Simulation summary

formula; functional; lowest optical phonon frequency at Γ (imaginary shown as negative) [cm^-1]
paraguanajuatite (bismuth selenide); rev-vdW-DF2; 42.88